First-principles data

[r2SCAN] HfZrFeNi (F-43m): lightness in the CIE L*a*b* color space = 76, redness (a*) = -1, CIELAB b* = 6, C* = 6
[r2SCAN] Ca₂Rh₂Ga₃ (C2/m): modulus of rigidity = 37.6 GPa, elastic modulus = 97.4 GPa, Poisson's ratio ν = 0.29, mass density = 6.05 g/cm^3, B = 74.0 GPa, universal anisotropy = 1.6
[r2SCAN] Ti2ZnN (R-3m): lightness in the CIE L*a*b* color space = 78, redness (a*) = 1, CIELAB b* = 7, C* = 7
[r2SCAN] YbCuSi (P6₃/mmc): Re(ε) at 633 nm = -13, imaginary part of the dielectric function at 633 nm = 12
[r2SCAN] BaPd₂InAl (P4/nmm): unscreened free-electron (Drude) plasma energy = 4.76 eV, unscreened plasma energy (minimum over polarisation directions) = 3.25 eV, lowest plasmon energy ħω_pl = 10.67 eV, plasmonic quality factor −ε_1/ε_2 at 633 nm = 1.0, fraction of incident sunlight absorbed by an opaque specimen = 31 %, luminous transmittance of a 10 nm thick film = 41 %
[r2SCAN] Y₂Fe₂C₃ (C2/m): g(E_F) = 0.40 per eV per atom
[r2SCAN+rVV10] Cs₃Nb₂S₁₁ (P2₁/c): formation energy from the elements = -1.0 eV/atom
[r2SCAN] CaRuSn (P4/nmm): unscreened free-electron (Drude) plasma energy = 2.11 eV, unscreened plasma energy (minimum over polarisation directions) = 1.25 eV, lowest plasmon energy ħω_pl = 12.74 eV, plasmonic quality factor −ε_1/ε_2 at 633 nm = 0.00, fraction of incident sunlight absorbed by an opaque specimen = 51 %, luminous transmittance of a 10 nm thick film = 34 %
[r2SCAN] Ca₂LaZn₃ (P4/mmm): μ_La = 0.10 μB
[r2SCAN] TlSr2ScO5 (Ima2): cell volume per atom = 15 Å^3/atom
[r2SCAN] SrRhPF (P4/nmm): average Sr Bader charge = 1.60 e, average Rh Bader charge = -0.23 e, average P Bader charge = -0.51 e, average F Bader charge = -0.86 e
[r2SCAN] UAu₂ (P6/mmm): ε_2^inter(3 eV) = 13, ε_2^inter(5 eV) = 7.3